DFT results

Hf6MoAl (#139), (100) surface plane, 11.3 Å film by r²SCAN+rVV10+SOC => computed bandgap energy 0.00 eV
ScCr2Te4 (#12) by HSE12s => computed bandgap energy 0.00 eV
SrCa2Al, slab cut parallel to the (110) plane, about 8 Å thick (on the ordered crystal's own axes) by HSE => computed bandgap energy 0.00 eV
ordered GaAs0.5Sb0.5 (#31), (010) surface plane, 16.7 Å film by HSE => computed bandgap energy 0.95 eV [measured: bulk GaAs0.5Sb0.5 (alloy, F-43m): band gap = 0.81 eV]
ordered Ta0.75Nb0.25Au2 (#71) by HSE => computed bandgap energy 0.00 eV
MoPt3Pd3, slab cut parallel to the (0001) plane, about 9 Å thick (on the ordered crystal's own axes), with Au for the outermost Pd by HSE => computed bandgap energy 0.00 eV
ScRhCoIn (#216), (110) surface plane, 6.6 Å film by GGA-PBEsol => computed bandgap energy 0.00 eV
Y5PtTe4 (#139), (110) surface plane, 8.9 Å film by HSE => computed bandgap energy 0.00 eV
Ag2GeTe3 (Cc) by HSE => computed bandgap energy 0.42 eV [measured: Ag2GeTe3 (phase not stated): band gap = 0.25 eV (electrical)]
Cs2TcBr4I2 (#139), (100) surface plane, 7.8 Å film by r²SCAN => computed bandgap energy 0.00 eV
Y2NiGe (#11), (010) surface plane, 6.1 Å film by r²SCAN+rVV10 => computed bandgap energy 0.00 eV
NbSe2Br2 (#12), nanosheet, 2 layers by HISS+SOC => computed bandgap energy 2.39 eV
Ge3AsP2 (#12), nanosheet, 2 layers by HSE06+D3(BJ) => computed bandgap energy 1.72 eV
La2Pd6P, slab cut parallel to the (0001) plane, about 11 Å thick (on the ordered crystal's own axes), with Pt for the outermost Pd by HSE => computed bandgap energy 0.00 eV
Ta2NbCN2 (#156), (11-20) surface plane, 8.9 Å film by optB88-vdW => computed bandgap energy 0.00 eV
ordered SrZnIn1.5Ga1.5 (#5) by vdW-DF3-opt1 => computed bandgap energy 0.00 eV
Ca4Zn2Al (#166), (0001) surface plane, 8.4 Å film by HSE => computed bandgap energy 0.00 eV
Pt5PdCu6 (#10), (001) surface plane, 13.0 Å film by GGA-PBEsol => computed bandgap energy 0.00 eV
NdP5 (#11) by GGA-PBEsol (remark: doubtful: the result may owe much to the strain of another method's geometry) => computed bandgap energy 0.00 eV
Zn3In (#63), (001) surface plane, 8.4 Å film by HSE => computed bandgap energy 0.00 eV
MnCo5 (#123), (101) surface plane, 4.7 Å film by GGA-PBEsol => computed bandgap energy 0.00 eV
Fr3OI (#194), (10-10) surface plane, 14.1 Å film by HSE => computed bandgap energy 2.36 eV
MgInSnBi, slab cut parallel to the (110) plane, about 7 Å thick (on the ordered crystal's own axes) by r²SCAN => computed bandgap energy 0.00 eV
CsNpCuS3 (#63) by GGA-PBEsol => computed bandgap energy 0.00 eV
CoPt2Pd2 (#139), (110) surface plane, 3.8 Å film by HSE => computed bandgap energy 0.00 eV
Mg4HgPbSe4Te2 (#8) by HSE => computed bandgap energy 1.71 eV
VO (vanadium(II) oxide) (#129), (100) surface plane, 9.8 Å film by HSE => computed bandgap energy 0.00 eV
VSnS4 (#74), (110) surface plane, 9.8 Å film by TM => computed bandgap energy 0.00 eV
La3AuAg3 (#44) by HSE => computed bandgap energy 0.00 eV
MgPd5Zn2 (#139) by HSE => computed bandgap energy 0.00 eV
Ag2SnSSe2 (Cmc21), (010) surface, 3.6 Å film by r²SCAN+rVV10 => computed bandgap energy 1.18 eV
BaMg2Au, slab cut parallel to the (001) plane, about 13 Å thick (on the ordered crystal's own axes), with Cd for the outermost Mg by HSE => computed bandgap energy 0.00 eV